[optB88-vdW] Rb2NaRhI4Br2 (C2/m, monoclinic): energy of mixing ΔE_mix (reference states: Rb2NaRhBr6 and Rb2NaRhI6, both in space group P-3m1) = -3.429 meV per atom